Calculated properties

compound & space group & case & functional & remark & result \\
\hline
Ru/Au(100), single adatom at a close-packed step & - & - & transition-state theory on RPBE with r²SCAN+rVV10's prefactor & the same calculation in r2SCAN+rVV10 missed its lab check on barriers; the adatom is metastable, as it's lower once it enters or rearranges the surface; the prefactor is assumed, and may be tenfold off & frequency per pathway of exchange descent at the step edge at 25 °C 1.8e+11 s⁻¹ \\
aqueous Si-O scission with H$_3$PO$_4$ as the etching species (Si(OH)$_2$F-OSi(OH)$_3$ cluster for SiO$_2$) & - & 3 further explicit waters, etchant at 1 mol/L, an alternative to the lowest path found, associative path & r²SCAN-D4/SMD//B3LYP-D4 & this method missed its lab check & Gibbs free energy barrier at 25 °C (largest rise from the reactants or any preceding minimum) 56.8 kJ/mol \\
cyclo[CCHCHCHCCHCHCH] surface species on rhodium (100) & - & - & optB88-vdW//rev-vdW-DF2 & the same calculation in rev-vdW-DF2 missed its lab check & formation energy relative to CH$_4$(g) and H$_2$(g) 7.52 eV \\
aqueous cleavage of the Si-O bond of Si(OH)2-O in the ring Si(OH)2O(SiH2O)4 (a cluster model of SiO2) by HF with HCl & - & 3 further explicit waters, etchant at 1 mol/L, its parts already together, associative path & B3LYP-D4/C-PCM & this method missed its lab check & Gibbs free energy rise ΔG (25 °C, between the two barrier-defining points of ωB97M-V) 64.9 kJ/mol \\
metal-insulator-metal stack (amorphous Al$_2$O$_3$, TaN(001) electrodes, O excess of 4.8 atoms/nm²) & - & Ta atom (bonded to 5 N at 2.06 to 2.32 Å and 1 F at 2.21 Å; bonded to the added F; in the electrode's outer plane) at F on O's site (2.1 Å into the amorphous Al2O3 from the electrode's outer plane) in a stack & PBEsol ΔSCF on r²SCAN geometries & atoms' shifts narrowly missed their lab check; one small model of the interface; the stack has a lower, rebuilt form & Ta 4f chemical shift relative to the same atom in the absence of the defect -0.16 eV; Ta 4f binding-energy shift excluding final-state screening, vs. the same atom with no defect -0.09 eV; final-state contribution to the Ta 4f core-level shift relative to the same atom without the defect -0.07 eV \\
amorphous In-Ga-Zn-O (In:Ga:Zn = 5:1:6) & - & Zn atom (bonded to 4 O at 1.95 to 2.02 Å), defect-free, quenched sample 7 & r²SCAN with semicore states & such values missed their lab check; a learned potential made the glass & ⁶⁷Zn quadrupole coupling constant (C_Q) -14.2 MHz \\
(111)-oriented bixbyite In$_2$O$_3$ with a bare surface & - & surface O atom (bonded to H and 3 In; 0.1 Å above the adsorbate-free surface's top heavy atom) beside reacted HCOOH (split into CHO2 (on In) and H (on O)), coverage 0.56 per nm² & PBEsol ΔSCF on r²SCAN+rVV10 geometries & other products may be lower & BE(O 1s) relative to E$_{vac}$ of the surface prior to adsorption (single-line experimental calibration) 537.07 eV; O 1s chemical shift referenced to the substrate's own O 1s line 1.96 eV \\
α-GaN & - & complex of a native gallium interstitial and an arsenic atom occupying a nitrogen lattice site ($\mathrm{Ga_{i}}$–$\mathrm{As_{N}}$), in its lowest form at each charge & HSE06 & not checked against measurements & variation in defect formation energy with Fermi level at the top of the valence band, charge state +1, isotropic volume change of -1.5% 712 meV; variation in defect formation energy with Fermi level at the top of the valence band, charge state +1, isotropic volume change of +1.5% -692 meV; formation enthalpy change of the defect in charge state +1 with -2% equibiaxial strain in the (001) plane, Fermi energy at the valence-band edge 1594 meV; formation enthalpy change of the defect in charge state +1 with +2% equibiaxial strain in the (001) plane, Fermi energy at the valence-band edge -1383 meV; formation energy at -1% strain under [100] uniaxial stress relative to the unstrained crystal, charge state +1, energetically most favourable orientation, Fermi level at the valence band maximum 207 meV; formation energy at +1% strain under [100] uniaxial stress relative to the unstrained crystal, charge state +1, energetically most favourable orientation, Fermi level at the valence band maximum -282 meV \\
amorphous In-Ga-Zn-O (In:Ga:Zn = 1:2:1) & - & Ga atom (bonded to 4 O; 3.80 Å from the defect) at interstitial H (charge -1; as H on metal; nearest metals Ga at 1.7 Å, In at 2.1 Å, Zn at 3.5 Å, Ga at 3.6 Å and Ga at 3.8 Å) & LAK on r²SCAN geometries & such values missed their lab check; a learned potential made the glass; usually not the lowest form at this charge; includes a lasting rearrangement of the glass & nuclear quadrupole coupling constant C_Q of ⁷¹Ga -16.6 MHz \\
nitrogen vacancy near the Si$_3$N$_4$/GaN(1-100) interface & - & 2.5 Å into the amorphous Si3N4 from interface 2, at a site bonded to 3 Si & HSE06 & one site in one model; not converged with the cell's size; this method missed its lab check; includes rebonding & total mass-weighted displacement, +3/+1 6.6 amu^½ Å \\
8-formula-unit BaTiO$_3$ perovskite supercell with 4 Sr substituted for Ba and 4 Zr for Ti & - & one quasi-random cell, stress-free, space group P1, pseudocubic axes a ≤ b ≤ c, single domain at 0 K and fixed strain & PBEsol & the same calculation in r2SCAN+rVV10 missed its lab check; the cell is polar, so this may be a frozen ferroelectric's response & lowest eigenvalue of ε(0) 58.8; middle eigenvalue of the static dielectric tensor 67.6; static dielectric constant κ along the highest-permittivity principal axis 81.3 \\
4H-SiC & - & complex of a titanium atom occupying a silicon lattice site and a silicon-on-carbon antisite defect ($\mathrm{Ti_{Si}}$–$\mathrm{Si_{C}}$), 4H polytype, charge -1, spin 1/2, on the quasi-cubic site of C and the quasi-cubic site of Si, about Cs symmetry, nucleus: Si with 4 C at 1.83 to 1.95 Å and 1 Ti at 2.64 Å, 2.64 Å from the atom with the most spin, mean of 2 alike & HSE06 & - & Voronoi atomic spin population ρ 0.030 electrons; site-projected net spin of s character (PAW sphere) 0.001 electrons; N$_p$↑ − N$_p$↓ in the atom's PAW sphere -0.002 electrons; d contribution to the site's PAW-sphere spin magnetisation 0.012 electrons \\
stibnite Sb$_2$S$_3$ & No. 62 & molybdenum atom occupying an antimony lattice site ($\mathrm{Mo_{Sb}}$), on the 4c site with 5 S neighbours at a mean 2.70 Å & DD-RSH-CAM & a charge may not be stable & free-to-bound emission linewidth at 300 K (electron capture in charge state +1) 0.32 eV \\
amorphous SiO2 with 4.1 F per nm² & - & C atom (bonded to 3 H and C; one of 3 alike) of intact adsorbed (3-aminopropyl)triethoxysilane, coverage 0.69 per nm² & r²SCAN on r²SCAN+rVV10 geometries & one small patch, and a learned potential made the glass; the surface is metastable, as it has a lower form & Bader effective charge of carbon in the ground state 0.12 e; net Bader charge of the core-ionized carbon atom, core-hole charge included -1.08 e; Bader electrons gained by the adsorbate upon core-hole creation (overestimates the charge transfer) 0.04; range of initial-state C 1s core-level shifts among like atoms (max − min) 0.07 eV \\
TiSi2 & Cmcm & P trapped at a vacancy of Si, the lowest of the inequivalent Si sites, P next to 2 Si and 6 Ti, including the vacancy's formation, P taken from PH3 with release of H2, removed Si referred to the pure element & RPBE on rescaled r²SCAN geometries & not checked against measurements & solution energy E$_{sol}$ excluding zero-point energy 0.15 eV; impurity solution energy after r2SCAN zero-point correction -0.02 eV \\
fragmentation of surface-bound SiH$_3$N(C(CH$_3$)(NCH(CH$_3$)$_2$))(CH(CH$_3$)$_2$) into the adsorbates N,N'-diisopropylacetamidinate and SiH$_3$ on the cobalt/silicon-terminated (110) face of CoSi$_2$ & - & iPr-amd: N,N'-diisopropylacetamidinate & optB88-vdW//rev-vdW-DF2 & the same calculation in rev-vdW-DF2 missed its lab check; a lower, chelated state may have been missed; the path may rise further; it probably has a faster way to split; only an estimate, as no saddle converged & activation energy (E$_a$) relative to the adsorbed reactant state 0.03 eV \\